Computed values

Compound, Symmetry, Method, Reflectance (450 nm) [%], Reflectance (550 nm) [%], Reflectance (633 nm) [%], Reflectance (650 nm) [%]
Pb₃NiTb₅, P6₃/mcm, r2SCAN, 51, 44, 47, 48
Au₄MgSc₂La, R3̄m, r2SCAN, 45, 54, 68, 70
CoSe₅, P2/m, r2SCAN, 51, 51, 51, 51
Ga₃LaGe, Cmcm, r2SCAN, 61, 65, 68, 68
Al₂CrMoB₂, Amm2, r2SCAN, 47, 49, 50, 50
ZnFe₄Y, F4̄3m, r2SCAN, 53, 57, 57, 58
Al₆Cu₆Mg, Immm, r2SCAN, 69, 64, 63, 64
Ga₃FeSr, Pm3̄m, r2SCAN, 58, 51, 57, 57
LaSrI₄, C2/c, r²SCAN+rVV10, 12, 12, 15, 17
Al₂Pt₃Rh, Pmc2₁, r2SCAN, 55, 59, 60, 60
Sn₂Au₇Ag₃, P2/m, r2SCAN, 65, 78, 82, 83
Al₄Pd₃RhLa₂, P4̄m2, r2SCAN, 48, 59, 60, 60
Ni6ZnGa5, Cmmm, r2SCAN, 41, 39, 44, 45
Cu₂Pt₅Fe, I4/mmm, r2SCAN, 64, 69, 68, 68
Ti2NiRh2, Cmc21, r2SCAN, 57, 57, 56, 56
Sn₄InCa₅, P4/mmm, r2SCAN, 40, 58, 66, 68
Zn₁₁IrLa, C2/m, r2SCAN, 60, 59, 61, 62
AgAu5Sn6, C2/m, r2SCAN, 73, 79, 82, 83
In₅LaCa₄, P4/mmm, r2SCAN, 59, 61, 64, 64
HfPd4In3, I4/mmm, r2SCAN, 45, 55, 55, 56
Ca2Pd6Bi, C2/m, r2SCAN, 49, 54, 56, 57
RhPt₂ZnO₆, Cmmm, r2SCAN, 37, 29, 32, 31
AlIrSi, Amm2, r2SCAN, 42, 44, 44, 44
MnRhZnGa, F-43m, r2SCAN, 36, 43, 44, 44
TiHfP₂, P6̄m2, r2SCAN, 42, 50, 53, 53
Ti6Al2O, Fm-3m, r2SCAN, 57, 50, 47, 49
ZrGe, Fm-3m, r2SCAN, 46, 49, 54, 55
La2HfPt3Ge4, P-4m2, r2SCAN, 47, 47, 52, 53
In₂Cu₄La₃, C2/m, r2SCAN, 46, 56, 61, 61
Ga₄Zn₃Ba, P4/mmm, r2SCAN, 64, 62, 61, 62
Y2Pd3Ag2, C2/m, r2SCAN, 40, 42, 47, 47
Pa₃MnBa₄O₁₂, Im3̄m, r2SCAN, 14, 14, 13, 13